{"compound": "ZnHg2Te3", "space_group": "I2_12_12_1", "method": "HSE", "calculated band gap [eV]": 0.00}
{"compound": "In2O3", "space_group": "R-3", "system": "[11-20], [1-100] shear strain component = +0.75%", "experiment": "unstrained In2O3 (Ia-3): band gap 2.7 eV", "method": "DD-r2SCANH", "calculated band gap [eV]": 3.71}
{"compound": "Sc2SiS", "space_group": "R-3m", "method": "BEEF-vdW", "calculated band gap [eV]": 0.00}
{"compound": "KAgSe", "space_group": "P4/nmm", "method": "GGA-PBEsol", "calculated band gap [eV]": 0.39}
{"compound": "LuCuSn", "space_group": "P6_3mc", "method": "r2SCAN+SOC", "calculated band gap [eV]": 0.00}
{"compound": "Mg3Zn2Te5", "space_group": "I-4m2", "method": "HSE12s", "calculated band gap [eV]": 2.67}
{"compound": "GaAlSe3", "space_group": "Cc", "system": "same cell size and shape as GaAlS3", "method": "r²SCAN", "calculated band gap [eV]": 1.79}
{"compound": "CdPbSSe", "space_group": "P-6m2", "method": "LDA (VWN)", "calculated band gap [eV]": 0.41}
{"compound": "GdHBr2", "space_group": "P63/mmc", "system": "on the lattice of ErHBr2", "method": "HSE06+D3(BJ)", "calculated band gap [eV]": 4.09}
{"compound": "AgRb2GaF6", "space_group": "P-3m1", "method": "TASK", "calculated band gap [eV]": 5.17}
{"compound": "NbRhPb", "space_group": "F-43m", "method": "HSE", "calculated band gap [eV]": 1.47}
{"compound": "MgAg2SnTe4", "space_group": "I-4", "system": "-1.2% uniaxial strain along [100]", "method": "PBE0", "calculated band gap [eV]": 1.74}
{"compound": "Au2HgPbTe4", "space_group": "I-42m", "system": "same cell size and shape as Au2HgGeTe4", "method": "HSE", "calculated band gap [eV]": 0.00}
{"compound": "ScRhPt2", "space_group": "P4/mmm", "system": "+1% uniaxial strain along [100]", "method": "optB88-vdW", "calculated band gap [eV]": 0.00}
{"compound": "Pt2CoAl", "space_group": "P4/mmm", "method": "optB86b-vdW", "calculated band gap [eV]": 0.00}
{"compound": "CuAlSnTe4", "space_group": "I-4", "method": "evGW@r2SCAN", "calculated band gap [eV]": 1.11}
{"compound": "cubic Zr3N4", "experiment": "band gap 1.6 eV (cubic (c-Zr3N4))", "method": "HISS", "calculated band gap [eV]": 2.05}
{"compound": "NaZn2GaO4", "space_group": "I-42m", "method": "r²SCAN", "calculated band gap [eV]": 2.12}
{"compound": "Rb2I2BrCl", "space_group": "Cm", "method": "HISS", "calculated band gap [eV]": 3.54}
{"compound": "GeBi2Te4", "space_group": "R-3m", "system": "uniaxial strain ε = -1.5% along [1-100]", "experiment": "unstrained GeBi2Te4 (R-3m): band gap 0.18 eV", "method": "r2SCAN+rVV10", "calculated band gap [eV]": 0.80}
{"compound": "Rb3Au2I", "space_group": "Immm", "method": "HSE", "calculated band gap [eV]": 3.27}
{"compound": "V3In", "space_group": "P4/mmm", "experiment": "V3In (A15, Pm-3n): band gap 0 eV (a metal, no gap)", "method": "r2SCAN-L", "calculated band gap [eV]": 0.00}
{"compound": "K3BAsP", "space_group": "Cc", "method": "HSE", "calculated band gap [eV]": 2.24}
{"compound": "Rb2SrOsO6", "space_group": "Fm-3m", "method": "WC", "calculated band gap [eV]": 0.93}